Simulation summary

Q: What does PBEsol on HSE06 geometries give for the Ge$_{\mathrm{Zr}}$–Ga$_{\mathrm{Zr}}$ center in monoclinic O$_2$Zr (charge 0, spin 1/2, about C1 symmetry, nucleus: Zr with 7 O at 2.07 to 2.24 Å, 3.89 Å from the atom with the most spin) (remark: a lower, rearranged state exists)?
A: The quadrupole interaction constant eQV_zz/h for zirconium-91 is -31.0 MHz and the atomic spin population (Voronoi partitioning) is 0.001 electrons.